With PW91, we obtain for Sr2MnFeO6 (P4/mmm) (-1.6% biaxial strain in the (100) plane) a volume of 11 Å³/atom.

Calculations on tetragonal InTlSSe (P4/mmm, No. 123) with GGA-PBEsol yield a volume of 25 Å³/atom.

With GGA-PBEsol, we obtain for rhombohedral MoHfC2 (R-3m, No. 166) a volume of 11 Å³/atom.

With PET-MAD-S 1.6 (machine-learned potential), we obtain for cubic AgPdTiSi (F-43m, No. 216) a volume of 15 Å³/atom.

With GGA-PBE, we obtain for zinc-blende beryllium monosulfide (F-43m, No. 216) a volume of 14 Å³/atom.

With GGA-PBEsol, we obtain for orthorhombic GaSbSeTe2 (Imm2, No. 44) (+0.5% [001] uniaxial strain) a volume of 27 Å³/atom.

With GGA-PBE, we obtain for monoclinic NbTaSe5 (Cm, No. 8) a volume of 32 Å³/atom.

With GGA-PBE, we obtain for trigonal In3SbPAs (P3m1, No. 156) a volume of 31 Å³/atom.

Calculations on orthorhombic WNbO4 (Cmmm, No. 65) with GGA-PBE yield a volume of 12 Å³/atom.

With PBE+D3(BJ), we obtain for NbPtS4 (P2/m) a volume of 19 Å³/atom.

Calculations on tetragonal W4VSi10 (I4/mmm, No. 139) with PET-OMat-S (machine-learned potential) yield a volume of 14 Å³/atom.

Calculations on Zr2Rh2BiSb (R3m) (+0.5% uniaxial strain along [0001]) with GGA-PBE yield a volume of 22 Å³/atom.